First-principles data

Formula & Symmetry & System & Method & Remark & Result \\
\hline
hexagonal LaPt$_3$B & #191 & -1.6% equibiaxial strain in (0001) & MACE-MPA-0 (machine-learned potential) & - & ΔE vs. the undeformed cell 8.956 meV per atom; average in-plane stress (tensile positive) -5.421 GPa \\
orthorhombic SiO$_2$ (silica) & #33 & +1.5% equibiaxial strain in (001) & non-SCC DFTB (tight binding) & - & ΔE vs. the undeformed cell 1.092 meV per atom; average in-plane stress (tensile positive) 0.836 GPa \\
hexagonal MgZnSe$_2$ & #186 & under biaxial strain of +3.6% in the (0001) plane, other dimensions fixed & LDA & doubtful & ΔE vs. the undeformed cell 23.33 meV per atom \\
monoclinic TaNbVN$_3$ & #6 & -1.2% equibiaxial strain in (100) & MACE-MPA-0 (machine-learned potential) & - & ΔE vs. the undeformed cell 5.769 meV per atom; average in-plane stress (tensile positive) -7.588 GPa \\
wurtzite zinc sulphide & - & +2.25% [0001] uniaxial strain & PBEsol & - & ΔE vs. the undeformed cell 3.597 meV per atom; uniaxial stress (tension positive) 2.845 GPa \\
ferroelectric cesium dihydrogen phosphate & - & -1.6% equibiaxial strain in (001) & PBEsol & - & ΔE vs. the undeformed cell 2.054 meV per atom; average in-plane stress (tensile positive) -1.197 GPa \\
MnCoSn4 & I422 & +0.75% biaxial strain in the (110) plane & MACE-MPA-0 (machine-learned potential) & - & ΔE vs. the undeformed cell 1.053 meV per atom; average in-plane stress (tensile positive) 1.135 GPa \\
orthorhombic Fe$_3$NiO$_4$ & #47 & -1% equibiaxial strain in (001) & PET-OMat-S (machine-learned potential) & - & ΔE vs. the undeformed cell 1.365 meV per atom; average in-plane stress (tensile positive) -2.172 GPa \\
monoclinic In$_6$As$_5$Sb & #6 & [010], [100] shear strain component = +3% & PET-MAD-S 1.6 (machine-learned potential) & - & ΔE vs. the undeformed cell 2.122 meV per atom; shear stress 0.783 GPa \\
tetragonal MgCdGe$_2$P$_4$ & #82 & +2.4% equibiaxial strain in (001) & PET-OMat-S (machine-learned potential) & - & ΔE vs. the undeformed cell 6.755 meV per atom; average in-plane stress (tensile positive) 1.870 GPa \\
MgGeN2 & P21/c & +1% biaxial strain in the (010) plane & PBEsol & - & ΔE vs. the undeformed cell 1.298 meV per atom; average in-plane stress (tensile positive) 1.959 GPa \\
tetragonal In$_6$P$_3$As$_2$Sb & #115 & -3.6% [110] uniaxial strain & GFN1-xTB (tight binding) & - & ΔE vs. the undeformed cell 3.520 meV per atom; uniaxial stress (tension positive) -1.060 GPa \\
trigonal SnPtS$_4$ & #164 & under biaxial strain of +2% in the (0001) plane, other dimensions fixed & PBE+D3(BJ) & - & ΔE vs. the undeformed cell 10.03 meV per atom; average in-plane stress (tensile positive) 3.926 GPa \\
orthorhombic HfTiN$_2$ & #59 & -1.5% equibiaxial strain in (001) & PET-OMAD-S (machine-learned potential) & - & ΔE vs. the undeformed cell 8.003 meV per atom; average in-plane stress (tensile positive) -8.273 GPa \\
WMoSe$_3$Te & - & nanosheet, -0.75% in-plane uniaxial strain perpendicular to the shortest lattice vector & Stillinger-Weber (force field) & - & ΔE vs. the undeformed cell 0.602 meV per atom; uniaxial stress (tension positive) -0.788 N/m \\
PbSi5Ge4C2 & Cm & +1% biaxial strain in the (001) plane & PET-OMat-S (machine-learned potential) & - & ΔE vs. the undeformed cell 1.995 meV per atom; average in-plane stress (tensile positive) 1.666 GPa \\
trigonal Ge$_2$Si & #156 & -2% [11$\bar{2}$0] uniaxial strain & Tersoff (force field) & - & ΔE vs. the undeformed cell 3.908 meV per atom; uniaxial stress (tension positive) -2.854 GPa \\
Cd4S3Te & P3m1 & -2.4% biaxial strain in the (0001) plane & PBEsol & - & ΔE vs. the undeformed cell 9.400 meV per atom; average in-plane stress (tensile positive) -2.200 GPa \\
tetragonal La$_2$PdCuSb$_4$ & #115 & [110], [001] shear strain component = +3% & PET-MAD-S 1.6 (machine-learned potential) & - & ΔE vs. the undeformed cell 1.373 meV per atom; shear stress 0.629 GPa \\
tetragonal Na$_3$PaF$_8$ (sodium octafluoroprotactinate(V)) & #139 & +1.2% [001] uniaxial strain & PBEsol & - & ΔE vs. the undeformed cell 0.484 meV per atom; uniaxial stress (tension positive) 0.984 GPa \\
orthorhombic Ge$_3$Si & #31 & +0.75% [001] uniaxial strain & LDA & - & ΔE vs. the undeformed cell 0.580 meV per atom; uniaxial stress (tension positive) 1.153 GPa \\
tetragonal platinum(II) sulfide & - & under biaxial strain of +1.5% in the (100) plane, other dimensions fixed & GFN1-xTB (tight binding) & - & ΔE vs. the undeformed cell 8.479 meV per atom; average in-plane stress (tensile positive) 4.660 GPa \\
β-tin & #141 & -1% equibiaxial strain in (001) & PET-OMat-S (machine-learned potential) & - & ΔE vs. the undeformed cell 2.002 meV per atom; average in-plane stress (tensile positive) -1.163 GPa \\
rhombohedral Mg$_6$As$_3$Bi & #166 & -1.5% equibiaxial strain in (0001) & PET-OMat-S (machine-learned potential) & - & ΔE vs. the undeformed cell 2.314 meV per atom; average in-plane stress (tensile positive) -1.022 GPa \\
tetragonal In$_2$Ga$_5$N$_7$ & #119 & -0.8% equibiaxial strain in (001) & PBEsol & - & ΔE vs. the undeformed cell 1.158 meV per atom; average in-plane stress (tensile positive) -1.780 GPa \\
monoclinic Hf$_3$Zr$_2$N$_5$ & #12 & -2.4% [001] uniaxial strain & optB88-vdW & doubtful: it includes the strain energy of another functional's geometry & ΔE vs. the undeformed cell 12.87 meV per atom \\
CrPSe$_4$ & - & nanosheet, biaxial strain ε$_∥$ = +1.5% & PET-OMat-S (machine-learned potential) & - & ΔE vs. the undeformed cell 2.885 meV per atom; avg. in-plane σ$_{2D}$ (tension > 0) 0.803 N/m \\
AlN (aluminum nitride) & - & -0.75% equibiaxial strain in (0001) & PBE+D4 & - & ΔE vs. the undeformed cell 1.688 meV per atom; average in-plane stress (tensile positive) -3.540 GPa \\
α-titanium & - & +2.4% equibiaxial strain in (0001) & MEAM (force field) & - & ΔE vs. the undeformed cell 11.05 meV per atom; average in-plane stress (tensile positive) 3.985 GPa \\
tausonite (STO) & - & -2% [110] uniaxial strain & rigid-ion Morse (force field) & - & ΔE vs. the undeformed cell 4.010 meV per atom; uniaxial stress (tension positive) -5.391 GPa \\
orthorhombic Sn$_2$SiGeO$_8$ & #47 & +1% equibiaxial strain in (001) & PET-OMat-S+D3(BJ) (machine-learned potential) & - & ΔE vs. the undeformed cell 3.691 meV per atom; average in-plane stress (tensile positive) 5.425 GPa \\
rock-salt aluminum arsenide & #225 & -1.5% equibiaxial strain in (001) & GFN1-xTB (tight binding) & - & ΔE vs. the undeformed cell 5.425 meV per atom; average in-plane stress (tensile positive) -3.826 GPa \\